Simulation summary

With r2SCAN, we obtain for Co on the Sc site at the Σ5 (210)[001] symmetric tilt grain boundary of L1_2 Al$_3$Sc (segregant areal density 0.89 nm^-2) a shortest Co–Al interatomic distance of 2.41 Å, a shortest Co–Sc interatomic distance of 2.63 Å and a normal expansion relative to the clean grain boundary of -0.03 Å.
Calculations on Σ3 (112)[1$\bar{1}$0] symmetric tilt grain boundary of CsCl-structured NiAl with substitutional Co on Al sites (segregant areal density 4.98 nm^-2) with r2SCAN (remark: the solute changed the boundary's structure) yield a shortest Co–Al interatomic distance of 2.42 Å, a shortest Co–Ni interatomic distance of 2.48 Å, a Bader charge of the Co solute of -0.54 e and a normal expansion relative to the clean grain boundary of -0.07 Å.